Calculated properties

| formula | system | method | remark | result |
|---|---|---|---|---|
| N replacing O, plus added F, near the interface of an amorphous SiO2 layer on amorphous InGaZnO4 | 3.0 Å from interface 1 on the amorphous InGaZnO4 side | HSE06 | one site in one model; one charge is only metastable; the glass itself may hold the carrier; includes a wider rearrangement of the stack; its depth differs with its charge; this method missed its lab check | E(0/-1) − E_V, with E_V of amorphous InGaZnO4 2.91 eV |
| C replacing O, plus added H, near the interface of an amorphous HfO2 layer on amorphous InGaZnO4 | 3.7 Å from interface 2 on the amorphous InGaZnO4 side | r2SCAN | one site in one model; one charge is only metastable; the glass itself may hold the carrier; the passivant doesn't stay bonded at the defect; includes a wider rearrangement of the stack; its depth differs with its charge; the same calculation in HSE06 missed its lab check | E(+7/+5) − E_V, with E_V of amorphous InGaZnO4 1.57 eV |
| O vacancy with 2 added F atoms near the amorphous Al2O3/amorphous InGaZnO4 interface | 0.7 Å from interface 2 on the amorphous InGaZnO4 side | HISS | one site in one model; a metastable level in HSE06; involves a charge at which the stack's own anions bond to each other; the same calculation in HSE06 missed its lab check | E(+2/+1) − E_V, with E_V of amorphous InGaZnO4 2.05 eV |